First-principles data

Task: estimate the r2SCAN result for the (011) surface of Cr2AsP (Pmmn).
Answer: work function 4.72 eV

Task: estimate the r2SCAN result for LaFeGeO5 (C2/c).
Answer: volume 12.7 Å³ per atom

Q: What does r2SCAN+U give for YNiCoO4 (P21/m)?
A: The density is 5.75 g/cm³.

Task: estimate the HSE06 result for AlGeSe (P63mc).
Answer: calculated band gap 1.35 eV

Task: estimate the HSE06 result for SrCaS2 (P4/nmm).
Answer: calculated band gap 3.42 eV

Task: estimate the r2SCAN result for VCo4H5 (I4/m).
Answer: largest atomic moment 0.91 μB, magnetisation 0.39 T and size of the spin polarisation at Fermi level 67 %

Task: estimate the HSE06, with r2SCAN's spin-orbit correction and a shift set by hand result for YCdAsO (P4/nmm) (light: lamp, lifetime: 1, gap: HSE06, bands: semilocal, shift: 0.3) (remark: with an input set by hand).
Answer: calculated band gap in the cell 1.72 eV

Q: What does r2SCAN give for FeCr3Te6 (P-31c)?
A: The self-consistent anisotropy field in r2SCAN is 17.5 T, the self-consistent magnetic hardness κ in r2SCAN is 3.91, the self-consistent bound on the energy product in r2SCAN is 65 kJ/m³ and the magnetisation μ0M in r2SCAN is 0.57 T.

Q: What does r2SCAN give for Co3SnSi (P4/nmm)?
A: The volume is 13.7 Å³ per atom.

Q: What does r2SCAN give for Sc2OH4 (R3m)?
A: The net moment is 0.00 μB per atom.

Q: What does r2SCAN+rVV10 give for Bi2Sn3Te3 (Pm-3m)?
A: The bulk modulus is 51 GPa.

Q: What does r2SCAN give for Sr2Mn2Co4Ni4Be3Si3As4 (I4/mmm)?
A: The volume is 14.1 Å³ per atom.

Task: estimate the r2SCAN+rVV10 result for YBiCoS5 (Pmc21).
Answer: volume 19.1 Å³ per atom

Q: What does r2SCAN give for Y2Ge3N4 (Pma2)?
A: The calculated band gap is 0.00 eV.

Q: What does r2SCAN give for Ca3Ga3As4 (C2/m)?
A: The volume is 23.9 Å³ per atom.

Q: What does r2SCAN give for Lu3Sc3V6Ge5Si (Imm2)?
A: The density is 6.80 g/cm³, the energy above competing phases is 34 meV/atom, the cohesive energy is 4.97 eV/atom and the states at Fermi level is 0.40 per eV per atom.